We ran DFT (PBEsol) on a neutral vacancy on the Ru sublattice (VRu) (site 1 of 2) in PdRu$_{4}$Ti$_{5}$ (P4/mmm) (40-atom cell) and found that its density of states within about 0.4 eV of the Fermi level is 0.702 states/eV per atom.
We ran hybrid DFT (HSE06) on an AlAsGaSb(100) slab (Pmm2) (10.5 Å film) and found that its theoretical band gap is 1.00 eV.
We ran hybrid DFT (HSE06) on a (110) thin film of AgAuInY (about 10 Å thick, with Pd for the outermost Ag) and found that its work function is 3.55 eV.
When a BClN$_{2}$Zr(100) slab (I$\bar{4}$m2) (5.9 Å film) is calculated with DFT (LDA), the electron affinity is 4.71 eV.
We ran PBE0-1/3 on substitutional Te on the S site (TeS) (site 2 of 3) in wurtz-stannite Cu$_{2}$MnS$_{4}$Si (1 in 16) and found that its theoretical widest gap near the Fermi level is 3.764 eV, its theoretical gap between filled and empty levels is 3.764 eV, its net spin moment of the cell is 20 μB and its largest spin moment on one atom is 4.538 μB.
We ran hybrid DFT (HSE06) on N substituting for O (site 1 of 3) in Mg5ZnO6 (R32) (1 in 24) and found that its theoretical gap between filled and empty levels is 2.429 eV, its net spin moment of the cell is 1 μB and its largest spin moment on one atom is 0.529 μB.
When Ca$_{2}$Pd$_{2}$Sr (P4/mbm) is calculated with DFT (PBEsol), the density of states within about 0.4 eV of the Fermi level is 0.437 states/eV per atom.
When a neutral vacancy on the Bi sublattice (VBi) (5-fold site) in a sheet of bismuth telluride (Bi$_{2}$Te$_{3}$) (30-atom cell) is calculated with hybrid DFT (HSE06), the ionization energy is 5.00 eV.
We ran r²SCAN+SOC on 2H-CuO$_{2}$Sc (P6$_{3}$/mmc) and found that its theoretical widest gap near the Fermi level is 2.604 eV and its theoretical gap between filled and empty levels is 2.604 eV. Experiment gives CuO2Sc (phase not stated) an optical gap of 3.3 eV.
When substitutional Li on the Cu site (LiCu) in Au$_{4}$CuGa$_{2}$Sr (R$\bar{3}$m) (1 in 4) is calculated with DFT (PBEsol), the density of states within about 0.4 eV of the Fermi level is 0.348 states/eV per atom.
When substitutional Au on the Ni site (AuNi) (6-fold site) in AlNiZr (P$\bar{6}$2m) (16.7% Au) is calculated with DFT (r2SCAN), the lattice constant a is 6.639 Å, the lattice constant c is 3.840 Å, the mean distance from the doped site to its 6 nearest neighbours is 2.604 Å and the change in volume per atom is 2.929 %.
When Pb substituting for Pt (site 1 of 2) in Pt3Al (I4/mcm) (1 in 24) is calculated with HLE17, the density of states within about 0.4 eV of the Fermi level is 0.407 states/eV per atom.
We ran EAM (force field) on the (001) surface of Ti4Mo3 (C2/m) (10.4 Å film) and found that its surface energy is 2.17 J/m2.
When HgTeO3 (P-1) is calculated with DD-RSH-CAM, the theoretical widest gap near the Fermi level is 4.709 eV and the theoretical gap between filled and empty levels is 4.709 eV.
When AlCoTi (Cmcm) is calculated with optB86b-vdW, the density of states within about 0.2 eV of the Fermi level is 0.721 states/eV per atom.
When Ni substituting for Li in a sheet of LiH2N (25% Ni) is calculated with HSE12s, the theoretical widest gap near the Fermi level is 3.381 eV, the theoretical gap between filled and empty levels is 3.381 eV, the net spin moment of the cell is 1 μB and the largest spin moment on one atom is 1.011 μB.